Calculated properties

DFT-LDA run on ZrNbGa (I4/mmm), (100) surface, 9.6 Å film finished: work function = 4.0 eV
DFT (PBEsol) run on ScPt₂Si (110) surface (Cmcm), 10.3 Å thin film finished: work function = 5.0 eV
HSE06 hybrid DFT run on CaPdCd (001) surface (Pnma), 8.4 Å thin film finished: work function = 2.9 eV
optB88-vdW run on Zr₃Pd₂Al (101) surface (P4/mmm), 11.7 Å thin film finished: work function = 3.7 eV
rev-vdW-DF2 run on Ti₄AuAsN₂ (112̄0) surface (P6̄m2), 7.7 Å thin film finished: work function = 3.9 eV
HSE12 run on LiAg₃Ru₂O₆ (010) surface (C2/m), 8.9 Å thin film (remark: doubtful: this k-mesh is coarse for a metal) finished: work function = 4.7 eV
r2SCAN+SOC run on WSnS₃Se (110) surface (Imm2), 5.1 Å thin film finished: work function = 5.2 eV
HSE06 hybrid DFT run on YTi₂Ir₂ (100) surface (I4/mmm), 6.3 Å thin film finished: work function = 3.9 eV
HSE06 hybrid DFT run on SrPd₄In₆ (001) surface (I4̄2m), 10.0 Å thin film finished: work function = 4.1 eV
rVV10 run on UAsS (001) surface (P4/nmm), 7.9 Å thin film finished: work function = 4.2 eV
vdW-DF-cx run on La₅Ag₄Cu (101) surface (P4/mmm), 7.2 Å thin film finished: work function = 2.4 eV
BEEF-vdW run on Ag7Cu3 (Amm2), (010) surface, 7.9 Å film finished: work function = 4.4 eV
TM run on YPo (101̄0) surface (Fm3̄m), 7.6 Å thin film finished: work function = 3.6 eV
HSE06 hybrid DFT run on ZrPt8 (I4/mmm), (100) surface, 8.4 Å film finished: work function = 5.3 eV
DFT (PBEsol) run on Ti₃TaNb, (110)-oriented film, thickness: approx. 10 Å, indexing: ordered cell, substitution: Hf for outermost Nb finished: work function = 3.5 eV
DFT (PBEsol) run on Sc₄HfAl₂ (101̄1) surface (R3̄m), 8.2 Å thin film finished: work function = 3.0 eV
HSE06 hybrid DFT run on Sr₄IrAu (101) surface (P4/mmm), 16.9 Å thin film finished: work function = 2.6 eV
DFT-LDA run on Y₂ZrIr₃ (101̄0) surface (P6₃/mmc), 9.8 Å thin film finished: work function = 3.0 eV
HISS run on Ti3Au5 (P4/mmm), (110) surface, 4.8 Å film (remark: doubtful) finished: work function = 4.4 eV
BEEF-vdW run on Hf₃Rh₂PdAl₃ (101̄0) surface (P6̄2m), 6.2 Å thin film finished: work function = 4.1 eV
rev-vdW-DF2 run on V₃C₂ (0001) surface (R3̄c), 9.1 Å thin film finished: work function = 5.3 eV
DFT-LDA run on HfZr₂Se₂Te₄ (Cm), nanosheet, 1-layer (remark: doubtful) finished: work function = 5.0 eV
HSE06 hybrid DFT run on RuRh₂Pt (100) surface (I4/mmm), 9.5 Å thin film finished: work function = 5.3 eV
HSE06 hybrid DFT run on TaW₃Mo₄ (010) surface (Immm), 11.2 Å thin film finished: work function = 4.7 eV